According to r2SCAN shifted to the HSE06 gap, triclinic KAg2SbS3 [P-1] has a calculated onset energy in excess of the band gap Eg of 0.14 eV, a photon energy at which the direct absorption coefficient reaches 10 μm⁻¹ of 2.97 eV, a coefficient of direct absorption for 589 nm light of 0.00 per μm and a photovoltaic efficiency limit of a 0.5 μm film from direct optical transitions of 8.5 %.

According to r2SCAN, Fe3VSe4 [P-4] has a shear modulus of 17.9 GPa, a Young's modulus (Y) of 46.0 GPa, a Poisson coefficient of 0.28, a mass density of 5.08 g/cc, an inverse volume compressibility of 35.0 GPa and a universal anisotropy index A^U of 0.52.

At the r2SCAN+U level, rhombohedral La6PuO12 [R-3] shows a calculated energy gap of 1.46 eV.

At the r2SCAN level, tetragonal BaSrTi2N4 [P4mm] shows a mean Bader atomic volume of barium of 23.7 Å³, a mean Bader atomic volume of strontium of 18.2 Å³, a mean Bader atomic volume of titanium of 8.0 Å³ and a mean Bader atomic volume of nitrogen of 16.1 Å³.

According to r2SCAN, triclinic CuAg9Au2 [P-1] has a partial DOS of Cu 3d states at EF per eV and Cu atom of 0.079, a partial DOS of Ag 4d states at EF per eV and Ag atom of 0.039 and a partial DOS of Au 5d states at EF per eV and Au atom of 0.070.

According to r2SCAN+rVV10, rhombohedral GdInTeSe [R3m] has an E_hull of 71 meV per atom, an atomisation energy per atom of 4.32 eV/atom, a mass density of 6.38 g/cc and a ΔHf (incl. SOC) of -1.279 eV/atom.

According to r2SCAN, MoFe4Ni [F-43m] has a volume of 12.1 Å^3/atom.

At the r2SCAN level, hexagonal Y2Mg6Zr [P6/mmm] shows a Vzz(Y) of 1.48 ×10²¹ V/m², an EFG asymmetry (Y) of 0.00, a Vzz(Mg) of 1.12 ×10²¹ V/m², an EFG asymmetry (Mg) of 0.41, a magnitude of CQ(Mg) of 5.38 MHz and a frequency of the uppermost Mg NQR line of 1.57 MHz.

At the r2SCAN level, Ni2AuGe4 [R-3m] shows an unscreened plasma frequency of 5.73 eV, a Fermi-surface rms average of vF of 7.83 ×10⁵ m/s, a figure of merit ρ0λ of 12.5 ×10⁻¹⁶ Ω m², a lowest plasma frequency ωp of 4.11 eV, a maximum plasma frequency of 6.38 eV and a product of resistivity and electron mean free path along the most favourable axis of 10.3 ×10⁻¹⁶ Ω m².

According to r2SCAN, 312 MAX phase Ti3SnC2 has a Ti–C nearest-neighbor distance of 2.09 Å and a Ti–Sn nearest-neighbor distance of 2.96 Å.

At the HSE06 level, orthorhombic HgPu2F7 [Cmmm] shows a calculated energy gap of 0.00 eV.

At the r2SCAN+rVV10 level, orthorhombic AgInTe2 [Pna21] shows a conduction-band density-of-states effective mass of 0.075 m_0, a Nc at 300 K of 5.2e+17 cm⁻³, an energy offset of the second conduction band from the first of 0.56 eV, a hole effective mass mh* of 0.65 m_0, a hole density-of-states effective mass of 0.78 m_0 and a NV (300 K) of 1.7e+19 cm⁻³.

At the r2SCAN+rVV10 level, orthorhombic LaGaSe2 [Pmc21] shows an elastic modulus c11 of 99.3 GPa, an elastic modulus c12 of 41.4 GPa, an elastic modulus c13 of 46.2 GPa, an elastic modulus c22 of 142 GPa, an elastic modulus c23 of 39.6 GPa and an elastic modulus c33 of 96.5 GPa.

At the r2SCAN level, cubic Co2ZnSn [Fm-3m] shows a mean Bader atomic volume of cobalt of 12.6 Å³, a mean Bader atomic volume of zinc of 11.5 Å³ and a mean Bader atomic volume of tin of 16.2 Å³.

At the r2SCAN level, tetragonal ScFeRh14 [P4/mmm] shows a partial DOS of Sc 3d states at EF per eV and Sc atom of 0.29, a partial DOS of Fe 3d states at EF per eV and Fe atom of 0.51 and a partial DOS of Rh 4d states at EF per eV and Rh atom of 1.10.

According to r2SCAN, rhombohedral KTiS2 [R3m] has a volume of 21.0 Å^3/atom.